Formula  Space group  System  Theory  Remark  Overall reaction energy per removed atom [eV]
bulk crystalline SnF4  I4/mmm  etch reaction SnF4(s) + THF(g) → SnF4(THF)(g)  RPBE//r²SCAN+rVV10  only r2SCAN+rVV10 has a lab check's verdict  -0.24
fluorinated (-111) surface of monoclinic HfO2 with 18.3 F atoms per nm²  -  reaction Hf* + 4 F* + TMEDA(g) → Hf vacancy + HfF4(TMEDA)(g) (TMEDA = tetramethylethylenediamine) at a top Hf atom (originally bonded to 6 F; already out on the surface, 6.3 Å from its lattice site), after surface restructuring, in a cell of 1.31 nm²  HSE06-D3(BJ)//r²SCAN+rVV10  not checked against measurements; the surface has many rebuilt forms, and lower ones may exist; the surface is metastable, as it has a lower form  0.54
bulk PdCl2  Pnnm  etch reaction PdCl2(s) + PEt3(g) → PdCl2(PEt3)(g)  r²SCAN+rVV10  -  -0.49
β-ZrF4(100) with one added ZrF4 unit  -  reaction Zr* + 4 F* + 2 iPrOH(g) → ZrF2(OiPr)2(g) + 2 HF(g) at the added Zr atom (originally bonded to 6 F), 1.54 nm² cell  ωB97M-V//r²SCAN+rVV10  r2SCAN+rVV10 missed its lab check on which materials etch  2.76
α-AlF3(01-12), six-coordinated site  -  reaction Al* + 3 F* + 2 NH3(g) → Al vacancy + AlF(NH2)2(g) + 2 HF(g) at a top Al atom (originally bonded to 6 F), A = 1.92 nm² per surface cell  HSE06-D3(BJ)//r²SCAN+rVV10  r2SCAN+rVV10 missed its lab check on which materials etch  7.06
FeF3(01-12) at its fivefold site  -  reaction Fe* + 3 F* + 2 Al(CH3)3(g) → Fe vacancy + FeF(CH3)2(g) + 2 AlF(CH3)2(g) at a top Fe atom (originally bonded to 5 F), 1.33 nm² cell  HSE06-D3(BJ)//r²SCAN+rVV10  r2SCAN+rVV10 missed its lab check on which materials etch  2.77
CaF2 surface with (111) orientation  -  reaction Ca* + 2 F* + HNMe2(g) → Ca vacancy + CaF(NMe2)(g) + HF(g) at a top Ca atom (originally bonded to 7 F), A = 1.52 nm² per surface cell  rev-vdW-DF2//r²SCAN+rVV10  r2SCAN+rVV10 missed its lab check on which materials etch  7.54
a-HfOF2  -  reaction Hf* + 4 F* + 4 SiBr4(g) → Hf vacancy + HfBr4(g) + 4 SiFBr3(g) at a top Hf atom (originally bonded to 6 F), A = 1.39 nm² per surface cell  ωB97M-V//r²SCAN+rVV10  r2SCAN+rVV10 missed its lab check on which materials etch; one site of one small amorphous model  1.69
bulk crystalline GaF3  R-3c  etch reaction GaF3(s) + 2 iPrOH(g) → GaF(OiPr)2(g) + 2 HF(g)  ωB97M-V//r²SCAN+rVV10  only r2SCAN+rVV10 has a lab check's verdict  3.12
bulk crystalline MgF2  P42/mnm  etch reaction MgF2(s) + 2 Htfac(g) → Mg(tfac)2(g) + 2 HF(g) (tfac = trifluoroacetylacetonate)  ωB97M-V//r²SCAN+rVV10  only r2SCAN+rVV10 has a lab check's verdict  2.43
HfF4(-111)  -  reaction Hf* + 4 F* + CH3OH(g) → Hf vacancy + HfF3(OCH3)(g) + HF(g) at a top Hf atom (originally bonded to 6 F), 1.78 nm² cell  rev-vdW-DF2//r²SCAN+rVV10  r2SCAN+rVV10 missed its lab check on which materials etch  2.68
bulk crystalline ZnCl2  Pna21  etch reaction ZnCl2(s) + 2 pyridine(g) → ZnCl2(py)2(g) (py = pyridine)  r²SCAN+rVV10  -  -0.58
bulk crystalline LiF  Fm-3m  etch reaction LiF(s) + en(g) → LiF(en)(g) (en = ethylenediamine)  HSE06-D3(BJ)//r²SCAN+rVV10  only r2SCAN+rVV10 has a lab check's verdict  1.74
fluorinated rutile SnO2(110), with 9.3 F per nm²  -  reaction Sn* + 4 F* + N2H4(g) → Sn vacancy + SnF4(N2H4)(g) at a top Sn atom (originally bonded to 5 O and 1 F), 1.29 nm² cell  ωB97M-V//r²SCAN+rVV10  not checked against measurements; sensitive to the slab's thickness  4.65
CoCl2(10-14) with an extra CoCl2 formula unit  -  reaction Co* + 2 Cl* + 2 CH3OH(g) → Co(OCH3)2(g) + 2 HCl(g) at the added Co atom (originally bonded to 4 Cl), A = 1.49 nm² per surface cell  RPBE//r²SCAN+rVV10  r2SCAN+rVV10 missed its lab check on which materials etch; its electronic state is in doubt  1.73
β-PbF2(111)  -  reaction Pb* + 2 F* + C2H6(g) → Pb vacancy + PbF(C2H5)(g) + HF(g) at a top Pb atom (originally bonded to 7 F), 1.35 nm² cell  r²SCAN+rVV10  this method missed its lab check on which materials etch; may include a rearrangement of the surface; the vacancy's form may be peculiar to r2SCAN+rVV10  4.49
ScF3(100) at its sixfold site  -  reaction Sc* + 3 F* + 2 HBr(g) → Sc vacancy + ScFBr2(g) + 2 HF(g) at a top Sc atom (originally bonded to 6 F), 1.62 nm² cell  RPBE//r²SCAN+rVV10  r2SCAN+rVV10 missed its lab check on which materials etch; includes a rearrangement of the surface; the vacancy's form may be peculiar to r2SCAN+rVV10  4.46
fluorinated α-Al2O3(0001), with 15.3 F per nm²  -  reaction Al* + 3 F* + 2 iPrOH(g) → Al vacancy + AlF(OiPr)2(g) + 2 HF(g) at a top Al atom (originally bonded to 3 O and 3 F), 1.37 nm² cell  ωB97M-V//r²SCAN+rVV10  r2SCAN+rVV10 missed its lab check on which materials etch  5.58
bare NiO(100)  -  reaction Ni* + 2 HCl(g) + NH3(g) → Ni vacancy holding 2 H + NiCl2(NH3)(g) at a top Ni atom (originally bonded to 5 O), 1.38 nm² cell  RPBE//r²SCAN+rVV10  not checked against measurements  -0.92
bulk crystalline YF3  Pnma  etch reaction YF3(s) + 3 H(Me2amd)(g) → Y(Me2amd)3(g) + 3 HF(g) (Me2amd = N,N'-dimethylacetamidinate)  r²SCAN+rVV10  -  5.87
ZrF4 (β polymorph), (100) surface  -  reaction Zr* + 4 F* + 3 Hacnac(g) → Zr vacancy + ZrF(acnac)3(g) + 3 HF(g) (acnac = 4-iminopent-2-en-2-olate) at a top Zr atom (originally bonded to 6 F), A = 1.54 nm² per surface cell  ωB97M-V//r²SCAN+rVV10  r2SCAN+rVV10 missed its lab check on which materials etch  3.74
fluorinated anatase TiO2(101), with 10.3 F per nm²  -  reaction Ti* + 4 F* + Ga(NMe2)3(g) → Ti vacancy + TiF3(NMe2)(g) + GaF(NMe2)2(g) at a top Ti atom (originally bonded to 4 O and 2 F), A = 1.16 nm² per surface cell  r²SCAN+rVV10  this method missed its lab check on which materials etch  3.67
pristine bixbyite Y2O3(111) surface  -  reaction Y* + 3 HCl(g) + 2 pyridine(g) → Y vacancy holding 3 H + YCl3(py)2(g) (py = pyridine) at a top Y atom (originally bonded to 5 O), A = 1.94 nm² per surface cell  r²SCAN+rVV10  not checked against measurements  -3.08
ZnF2(110) with an extra ZnF2 formula unit  -  reaction Zn* + 2 F* + 2 CH3OH(g) → Zn(OCH3)2(g) + 2 HF(g) at the added Zn atom (originally bonded to 5 F), A = 1.65 nm² per surface cell  ωB97M-V//r²SCAN+rVV10  r2SCAN+rVV10 missed its lab check on which materials etch  3.23
bulk CoO  Fm-3m  etch reaction CoO(s) + 2 HCl(g) + pyridine(g) → CoCl2(py)(g) + H2O(g) (py = pyridine)  rev-vdW-DF2//r²SCAN+rVV10  only r2SCAN+rVV10 has a lab check's verdict  -0.87
pristine bixbyite Sc2O3(111) surface  -  reaction Sc* + 3 CF3COOH(g) → Sc vacancy holding 3 H + Sc(CF3COO)3(g) at a top Sc atom (originally bonded to 5 O), A = 1.67 nm² per surface cell  HSE06-D3(BJ)//r²SCAN+rVV10  r2SCAN+rVV10 missed its lab check on which materials etch  -0.32
bulk crystalline LaCl3  P63/m  etch reaction LaCl3(s) + 3 HCOOH(g) → La(HCOO)3(g) + 3 HCl(g)  r²SCAN+rVV10  -  3.14
CuCl surface with (110) orientation  -  reaction Cu* + Cl* + 2 NMe3(g) → Cu vacancy + CuCl(NMe3)2(g) at a top Cu atom (originally bonded to 3 Cl), A = 1.60 nm² per surface cell  RPBE//r²SCAN+rVV10  not checked against measurements; the whole slab distorted, so it may not be the real surface  0.24
LaF3(0001)  -  reaction La* + 3 F* + 3 Hdmae(g) → La vacancy + La(dmae)3(g) + 3 HF(g) (dmae = 2-dimethylaminoethoxide) at a top La atom (originally bonded to 9 F), 1.33 nm² cell  RPBE//r²SCAN+rVV10  r2SCAN+rVV10 missed its lab check on which materials etch  4.68
bulk crystalline BaF2  Fm-3m  etch reaction BaF2(s) + 2 H(Me2amd)(g) → Ba(Me2amd)2(g) + 2 HF(g) (Me2amd = N,N'-dimethylacetamidinate)  RPBE//r²SCAN+rVV10  only r2SCAN+rVV10 has a lab check's verdict  4.44
CdF2 surface with (111) orientation  -  reaction Cd* + 2 F* + HBr(g) → Cd vacancy + CdFBr(g) + HF(g) at a top Cd atom (originally bonded to 7 F), A = 1.50 nm² per surface cell  r²SCAN+rVV10  this method missed its lab check on which materials etch  3.69